Simulation summary

orthorhombic InSc2N3 in Amm2, Sn replacing In (Sn_In) (site 1 of 2), site fraction 1/4; WC; calculated largest gap near E_F: 0.861 eV; calculated occupied-unoccupied gap: 0.000 eV
B27 TiSi(001) surface, 12.4 Å thick layer; PET-OMAD-S (machine-learned potential); surface energy γ: 2.49 J/m^2
MoWS4, two-dimensional structure; revPBE; E_vac − E_CBM: 3.94 eV
MoNi4 in I4/m, (001) surface, 5.3 Å film; DFT (PBEsol); mean NN distance: 2.413 Å; height difference between the highest and lowest nuclei in the film: 3.405 Å; minimum interatomic distance: 2.403 Å
monoclinic TaAsP(010) surface in C2/m, 8.3 Å thick layer; DFT (PBEsol); N(E) within ~0.2 eV of E_F: 0.393 states/eV per atom
orthorhombic MgCuP in Pnma, neutral P vacancy (V_P), 24-atom supercell, referenced to the pure elements; PET-OMat-S (machine-learned potential); E_f: 2.20 eV
NiFe in C2/m, (100) surface, 16.2 Å film; DFT (PBE); N(E) within ~0.2 eV of E_F: 0.952 states/eV per atom; spin polarisation near the Fermi level: -64.31 %; largest local spin magnetic moment μ_spin: 2.766 Bohr magnetons
monoclinic ThCN in C2/m, Zr replacing Th (Zr_Th), site fraction 1/8; DFT (r2SCAN); cell length a: 6.927 Å; lattice parameter b: 3.921 Å; cell parameter along the c axis: 7.239 Å; ⟨d_NN⟩ (dopant site, 4-fold coordination): 2.216 Å; ΔV_atom/V_atom: -3.231 %
MnSnO3 in R3c; DFT (PBE) (remark: not the ground state); N(E) within ~0.4 eV of E_F: 0.108 states/eV per atom; spin polarisation near the Fermi level: 71.14 %; largest local spin magnetic moment μ_spin: 4.425 Bohr magnetons
trigonal Ga2PSb in P3m1, Mg replacing Ga (Mg_Ga) (next to 3 P and 1 Sb), site fraction 1/18; DFT (PBEsol); N(E) within ~0.4 eV of E_F: 0.107 states/eV per atom
AgInTe2 in R3m, (11-20) surface, 7.0 Å film; WC; calculated smallest valence-to-conduction band gap at the same k-point: 0.339 eV [measured: bulk AgInTe2 (I-42d): smallest direct gap = 1.12 eV (300 K, absorption)]
AlGa3N4 in Cm, (010) surface, 4.7 Å film; DFT-LDA; E_vac − E_CBM: 4.28 eV
orthorhombic CdZnSe2 in Pmn2_1; DFT (PBE); cell length a: 4.198 Å; lattice parameter b: 8.464 Å; cell parameter along the c axis: 5.956 Å; mass density: 5.268 g/cm³; mean NN distance: 2.527 Å; mean interatomic distance between zinc and its 4 nearest neighbouring atoms: 2.501 Å
cubic K2MoCl6(111) surface in Fm-3m, 5.6 Å thick layer; revPBE; net spin moment: 0.22 μB per atom
W2Cr5 in C2/m; DFT (PBEsol); wavenumber of the lowest-lying optical phonon at the Brillouin zone centre (negative if imaginary): 102.6 cm-1
BiSbTe3 in R3m, sheet, 2 layers; PBE+D3 (remark: doubtful); E_vac − E_CBM: 4.54 eV
rocksalt GeC, N replacing C (N_C), site fraction 1/16; optB86b-vdW (remark: doubtful: it includes the strain energy of another functional's geometry); substitution energy E_sub: -2.07 eV
MoNbSe4 in P-6m2, Bi substituting for Mo, 1 in 4; optB88-vdW (remark: doubtful); N(E) within ~0.4 eV of E_F: 0.598 states/eV per atom
monoclinic Pt2Bi3P in P2_1; DFT (PBEsol); N(E) within ~0.4 eV of E_F: 0.354 states/eV per atom; ΔE_mix vs. Pa-3 PtP2 and Pa-3 PtBi2: 132.6 meV per atom
hexagonal MoAl5 in P6_322, neutral H interstitial (H_i), 36-atom cell, Al-rich growth conditions; PET-OMAD-S (machine-learned potential); E_f: 0.49 eV
InBi in P4/nmm, (100) surface, 5.0 Å film; DFT (PBE); work function Φ: 4.01 eV
hexagonal WN(11-20) surface in P-6m2, 5.7 Å thick layer; DFT (PBE); density of states at the Fermi level: 0.281 states/eV per atom
CsCl-type RbI in Pm-3m, (110) surface, 18.5 Å film; DFT (PBEsol); calculated smallest valence-to-conduction band gap at the same k-point: 3.208 eV [measured: bulk RbI (rock salt, Fm-3m): band gap = 6.3 eV (mostly low-temperature values)]
GePb2 in I-4m2, (100) surface, 9.3 Å film; DFT (r2SCAN); work function Φ: 3.92 eV